Relaxed structures from a DFT study of MoCl5 adsorbed on Mo(321) precovered with 16.2 B per nm²

They can include metastable forms and reference structures, such as a clean host or a free molecule. Learned potentials proposed many of the starting structures, and made any amorphous part.

A slab (B18Cl5Mo67), relaxed in rev-vdW-DF2 with the first 30 atoms held:
90
Lattice="9.9571 0 0 -1.9914 11.1768 0 0 0 25" pbc="T T F"
Mo 0 0 6
Mo 7.966 1.863 6
Mo 5.974 3.726 6
Mo 3.983 5.588 6
Mo 1.991 7.451 6
Mo 0 9.314 6
Mo 2.987 0.532 6.841
Mo 0.996 2.395 6.841
Mo 8.961 4.258 6.841
Mo 6.97 6.121 6.841
Mo 4.978 7.983 6.841
Mo 2.987 9.846 6.841
Mo 5.974 1.065 7.683
Mo 3.983 2.927 7.683
Mo 1.991 4.79 7.683
Mo 0 6.653 7.683
Mo 7.966 8.516 7.683
Mo 5.974 10.379 7.683
Mo 8.961 1.597 8.525
Mo 6.97 3.46 8.525
Mo 4.978 5.322 8.525
Mo 2.987 7.185 8.525
Mo 0.996 9.048 8.525
Mo -0.996 10.911 8.525
Mo 3.983 0.266 9.366
Mo 1.991 2.129 9.366
Mo 0 3.992 9.366
Mo 7.966 5.854 9.366
Mo 5.974 7.717 9.366
Mo 3.983 9.58 9.366
Mo 6.968 0.801 10.181
Mo 4.976 2.669 10.213
Mo 2.973 4.504 10.157
Mo 0.994 6.376 10.171
Mo -0.982 8.252 10.211
Mo 6.99 10.129 10.231
Mo 7.941 3.174 11.045
Mo 5.996 5.059 11.009
Mo 4.022 6.93 10.982
Mo -0.003 1.309 11.071
Mo 2.016 8.775 11.085
Mo 0.009 10.618 11.123
Mo 2.978 1.842 11.854
Mo 8.966 5.556 11.897
Mo 7.103 7.484 11.876
Mo 5.02 9.364 11.886
Mo 2.984 11.168 11.921
Mo 1.009 3.659 11.985
Mo 2.044 6.014 12.578
Mo 5.943 2.377 12.738
Mo 3.975 4.276 12.721
Mo 7.939 0.468 12.762
Mo 0.091 7.8 12.783
Mo 8.098 9.697 12.861
Mo 5.051 6.851 13.33
Mo 8.678 3.002 13.537
Mo 0.781 1.14 13.628
Mo 6.819 4.964 13.573
Mo 2.983 8.458 13.579
Mo 0.959 10.402 13.773
Mo 3.691 1.746 14.327
Mo -0.063 5.257 14.354
Mo 5.856 9.135 14.404
Mo 3.699 11.021 14.351
B 3.33 6.305 14.515
B 0.65 3.173 14.627
B 5.071 3.55 14.643
B 1.681 6.83 14.749
B 8.847 1.238 14.827
B 7.198 1.597 14.768
B 4.669 5.225 14.761
B -0.465 8.853 14.831
B 7.361 10.829 14.844
B 6.82 3.254 14.901
Mo 7.84 7.139 14.95
B 1.205 8.503 14.853
Mo 2.481 4.269 14.996
B 0.089 7.288 15.131
B -0.889 10.537 15.142
B 7.728 0.03 15.172
B 7.926 9.32 15.258
B 2.175 0.595 15.372
B 1.846 2.224 15.369
B 5.633 2.077 15.499
Mo 5.938 4.709 16.467
Cl 5.958 7.419 16.494
Cl 8.431 5.33 16.577
Cl 3.451 4.574 17.227
Cl 5.737 2.291 17.389
Cl 6.164 5.224 18.759

A slab (B18Cl5Mo67), relaxed in rev-vdW-DF2 with the first 30 atoms held:
90
Lattice="9.9571 0 0 -1.9914 11.1768 0 0 0 25" pbc="T T F"
Mo 0 0 6
Mo 7.966 1.863 6
Mo 5.974 3.726 6
Mo 3.983 5.588 6
Mo 1.991 7.451 6
Mo 0 9.314 6
Mo 2.987 0.532 6.841
Mo 0.996 2.395 6.841
Mo 8.961 4.258 6.841
Mo 6.97 6.121 6.841
Mo 4.978 7.983 6.841
Mo 2.987 9.846 6.841
Mo 5.974 1.065 7.683
Mo 3.983 2.927 7.683
Mo 1.991 4.79 7.683
Mo 0 6.653 7.683
Mo 7.966 8.516 7.683
Mo 5.974 10.379 7.683
Mo 8.961 1.597 8.525
Mo 6.97 3.46 8.525
Mo 4.978 5.322 8.525
Mo 2.987 7.185 8.525
Mo 0.996 9.048 8.525
Mo -0.996 10.911 8.525
Mo 3.983 0.266 9.366
Mo 1.991 2.129 9.366
Mo 0 3.992 9.366
Mo 7.966 5.854 9.366
Mo 5.974 7.717 9.366
Mo 3.983 9.58 9.366
Mo 6.954 0.801 10.199
Mo 4.993 2.652 10.184
Mo 2.979 4.507 10.167
Mo 1.008 6.366 10.189
Mo -0.976 8.256 10.216
Mo 6.977 10.131 10.215
Mo 6.006 5.041 11.044
Mo 4.014 6.931 10.978
Mo -0.009 1.321 11.073
Mo 7.949 3.17 11.085
Mo 2.019 8.778 11.056
Mo 0.006 10.633 11.091
Mo 2.975 1.837 11.831
Mo -0.98 5.546 11.907
Mo 7.054 7.5 11.858
Mo 5.007 9.368 11.91
Mo 2.98 11.161 11.933
Mo 1.007 3.657 12.011
Mo 3.969 4.242 12.642
Mo 2.076 6.017 12.654
Mo 0.124 7.864 12.708
Mo 7.941 0.44 12.767
Mo 5.905 2.359 12.785
Mo 8.089 9.761 12.815
Mo 5.064 6.813 13.342
Mo 0.724 1.177 13.644
Mo 8.62 3.02 13.634
Mo 6.769 4.942 13.634
Mo 2.976 8.465 13.571
Mo 0.912 10.436 13.659
Mo 3.609 1.816 14.306
Mo -0.082 5.33 14.303
Mo 7.948 7.23 14.324
Mo 5.816 9.094 14.527
B 0.638 3.252 14.599
Mo 3.641 10.995 14.553
B 4.55 5.22 14.666
B 1.62 6.784 14.737
B 8.822 1.208 14.847
B 7.18 1.558 14.821
B 5.088 3.613 14.779
B 3.375 6.513 14.785
B -0.458 8.864 14.758
B 7.33 10.8 14.831
B 6.761 3.186 14.9
B 1.219 8.531 14.874
Mo 2.499 4.319 15.017
B -0.896 10.524 15.089
B 7.71 0.005 15.179
B 5.582 2.028 15.169
B 7.928 9.283 15.239
B 2.12 0.627 15.326
B 1.795 2.276 15.365
B 0.1 7.3 15.521
Mo 2.679 7.768 16.545
Cl 5.164 8.05 16.642
Cl 2.798 10.251 16.754
Cl 2.682 5.23 17.264
Cl 0.218 7.37 17.395
Cl 3.015 7.917 18.872
